Simulation summary

Q: What does MACE-MPA-0 (machine-learned potential) give for hexagonal In2SnP [P63/mmc]?
A: The E_f is 0.01 eV atom⁻¹.

Task: estimate the r²SCAN result for tetragonal FeCo2Cd [P4/mmm].
Answer: E_f 0.23 eV atom⁻¹

Q: What does r²SCAN give for orthorhombic ordered Rb0.8K0.2I [Immm]?
A: The E_f is -1.84 eV atom⁻¹.

Q: What does GGA-PBEsol give for tetragonal BaAu2O2 [I41/amd]?
A: The E_f is -1.13 eV atom⁻¹.

Q: What does SevenNet-l3i5 (machine-learned potential) give for tetragonal Sr4Al2C [I41/amd]?
A: The E_f is 0.14 eV atom⁻¹.

Task: estimate the LDA result for orthorhombic BaSn6 [Cmcm] (remark: doubtful: it includes the strain energy of another functional's geometry).
Answer: E_f -0.25 eV atom⁻¹

Task: estimate the PET-OMAD-S (machine-learned potential) result for orthorhombic Sc2SbS [Pmmn].
Answer: E_f -1.42 eV atom⁻¹

Q: What does r²SCAN give for orthorhombic ZrRhPdAg [Pmmm]?
A: The E_f is -0.59 eV atom⁻¹.

Q: What does r²SCAN give for tetragonal BaCdSbF [P4/nmm]?
A: The E_f is -2.04 eV atom⁻¹.

Task: estimate the r²SCAN result for cubic Pb2CrWO6 [Fm-3m].
Answer: E_f -1.89 eV atom⁻¹

Q: What does RPA@PBEsol give for HfFe5B2 [Immm] (remark: doubtful: it includes the strain energy of another functional's geometry)?
A: The E_f is -0.30 eV atom⁻¹.

Task: estimate the SCAN result for cubic Sc3Sn [Pm-3m].
Answer: E_f -0.47 eV atom⁻¹

Task: estimate the HSE result for trigonal Ga5In3N7As [P3m1] (remark: doubtful: it includes the strain energy of another functional's geometry).
Answer: E_f -0.13 eV atom⁻¹

Task: estimate the HSE result for tetragonal Ta5W4Al [P4/mmm].
Answer: E_f -0.15 eV atom⁻¹

Q: What does rev-vdW-DF2 give for trigonal ZrTaI6 [P-31m] (remark: doubtful: a missing or small moment may come from starting with too little spin, or none)?
A: The E_f is -0.96 eV atom⁻¹.

Task: estimate the LDA result for tetragonal Zn2SnSe4 [I-42m] (remark: doubtful: it includes the strain energy of another functional's geometry).
Answer: E_f -0.49 eV atom⁻¹

Task: estimate the r²SCAN result for monoclinic Hf3VN [C2/m].
Answer: E_f -0.72 eV atom⁻¹

Q: What does OFR2 give for VRuNiPt [Pmmm] (remark: doubtful: it includes the strain energy of another functional's geometry)?
A: The E_f is -0.32 eV atom⁻¹.

Task: estimate the HSE result for orthorhombic V11Co [Immm].
Answer: E_f -0.03 eV atom⁻¹

Task: estimate the SevenNet-l3i5 (machine-learned potential) result for monoclinic Mg3Y2CuAu [C2] (C2-ordered).
Answer: E_f -0.33 eV atom⁻¹

Task: estimate the GGA-PBEsol result for hexagonal ordered Rb2K0.5Na0.5Sb [P-6m2].
Answer: E_f -0.39 eV atom⁻¹

Task: estimate the r²SCAN result for monoclinic Ba2SiOSe3 [P21/m].
Answer: E_f -2.01 eV atom⁻¹

Task: estimate the r²SCAN result for tetragonal Na2AlBO4 [I-4].
Answer: E_f -2.63 eV atom⁻¹

Task: estimate the HSE result for Pb2SnSi3C6 [P1].
Answer: E_f 0.88 eV atom⁻¹

Task: estimate the LDA result for C10H12As2O4 [P-1] (remark: doubtful: it includes the strain energy of another functional's geometry).
Answer: E_f -0.28 eV atom⁻¹

Task: estimate the PET-MAD-S 1.6 (machine-learned potential) result for rhombohedral Na5H4F [R-3m].
Answer: E_f -0.81 eV atom⁻¹

Q: What does r²SCAN give for YMn3Ga9 [C2/m] (remark: doubtful)?
A: The E_f is -0.23 eV atom⁻¹.

Q: What does HSE give for La6Co2Mn [P-31m]?
A: The E_f is 0.47 eV atom⁻¹.

Q: What does HSE give for orthorhombic BaPbAl4Se4Te4 [C222]?
A: The E_f is -0.99 eV atom⁻¹.

Q: What does GGA-PBEsol give for Li2HgSiSSe3 [Cm]?
A: The E_f is -0.75 eV atom⁻¹.

Task: estimate the HSE result for orthorhombic Ba3C [Cmme].
Answer: E_f 0.62 eV atom⁻¹

Task: estimate the HSE result for cubic MgTiIrGa [F-43m].
Answer: E_f -0.70 eV atom⁻¹